| Crystal | Space group | Method | Remark | Polycrystalline shear wave velocity [km s⁻¹] | θD^el [K] |
|---|---|---|---|---|---|
| CsAuHgTe2 | Cmme | DFT (PBEsol) | - | 0.770 | 78.46 |
| Rh2Au3 | I4/mmm | DFT (PBEsol) | - | 1.769 | 238.0 |
| La2MnO4 | I4/mmm | DFT (PBEsol) | not the ground state | 2.978 | 408.7 |
| Mg2Ge2PN3 | C2 | DFT (PBEsol) | - | 3.746 | 519.6 |